Computed values

We ran r²SCAN+rVV10 on butanethiol adsorbed on adsorbate-free amorphous HfO$_{2}$ (1.19 nm² supercell) (remark: one patch of a glass that a learned potential made) and found that its d$_{min}$(S_molecule–Hf_surface) is 2.67 Å, its d$_{min}$(H_molecule–O_surface) is 1.80 Å, its largest S-H bond stretch on adsorption is 4 % and its Bader charge of the adsorbate is 0.07 e.